| crystal | space group | method | strongest IR peak position [cm⁻¹] | maximum IR mode intensity [km/mol] | IR intensity summed over all modes [km/mol] | largest ωLO among the polar modes [cm⁻¹] |
|---|---|---|---|---|---|---|
| Ca2Mg2CuP3 | P63/mmc | r2SCAN | 348 | 1500 | 3960 | 392 |
| K2Cu2GeS4 | P2/c | r2SCAN | 366 | 447 | 1817 | 397 |